We ran HSE06 hybrid DFT on C on Si's site next to C on Si's site in beta-Si3N4 in P63/m (charge -1, spin 1/2, about C1 symmetry, nucleus: Si with 4 N at 1.72 to 1.76 Å, 2.77 Å from the atom with the most spin) (remark: this charge is never the stable one; the isotropic part lacks core polarization) and found that its ²⁹Si a_iso is -53.8 MHz and its anisotropic ²⁹Si hyperfine constant b (A∥ = a + 2b) is -3.30 MHz.
When In on Si's site next to interstitial Fe in diamond cubic Si in Fd-3m (charge +1, spin 2, about Cs symmetry, nucleus: Si with 4 Si at 2.34 to 2.40 Å and 1 Fe at 2.84 Å, 2.84 Å from the atom with the most spin, mean of 2 alike) is calculated with HSE06 hybrid DFT (remark: the isotropic part lacks core polarization), the ²⁹Si a_iso is -4.03 MHz and the anisotropic ²⁹Si hyperfine constant b (A∥ = a + 2b) is -0.64 MHz.
We ran HSE06 hybrid DFT on substitutional fluorine on the carbon site in 4H-silicon carbide (4H polytype, charge +2, spin 1/2, on the quasi-cubic site of C, about Cs symmetry, nucleus: Si with 4 C at 1.87 to 1.91 Å, 2.88 Å from the atom with the most spin, mean of 2 alike) (remark: this charge is never the stable one; rough, as it's sensitive to the k-mesh; the isotropic part lacks core polarization) and found that its ²⁹Si a_iso is -29.3 MHz and its anisotropic ²⁹Si hyperfine constant b (A∥ = a + 2b) is -1.27 MHz.
We ran r2SCAN on HSE06 geometries on substitutional carbon on the oxygen site in low quartz (silica) (charge +1, spin 1/2, about C1 symmetry, nucleus: Si with 4 O at 1.59 to 1.67 Å, 2.84 Å from the atom with the most spin) (remark: this charge is never the stable one; the isotropic part lacks core polarization) and found that its ²⁹Si a_iso is 3.56 MHz and its anisotropic ²⁹Si hyperfine constant b (A∥ = a + 2b) is 0.72 MHz.